With PBE0-D3(BJ), we obtain for the gas-phase reaction Mg(EtCp)2 + NH3 → Mg(EtCp)(NH2) + EtCpH (remark: not checked against measurements; the saddle lies below the separated products; the barrier from the reactants' complex may be much higher) a Δ‡H (one step, 298 K, from separated reactants) of 65.1 kJ/mol and an entropic term ΔS‡ of the one-step barrier at 298 K and 1 bar, measured from separated reactants of -142 J/(mol K).